First-principles data

InGaAlN3 (space group Cm) | DFT (PBEsol) | shear modulus (Hill average): 88.58 GPa | Young's modulus (Hill average): 226.9 GPa | Poisson's ratio (Hill average): 0.281 | Vickers hardness (empirical estimate): 13.38 GPa | longitudinal speed of sound in a polycrystal: 7.127 km/s
beta-tungsten disilicide | DFT (PBEsol) | shear modulus (Hill average): 158.2 GPa | Young's modulus (Hill average): 386.6 GPa | elastic constant C11: 450.8 GPa | elastic constant C12: 83.02 GPa | elastic constant C13: 145.2 GPa | elastic constant C33: 442.6 GPa; vs experimental value: WSi2 (I4/mmm): shear modulus = 204 GPa, Young's modulus = 467.9 GPa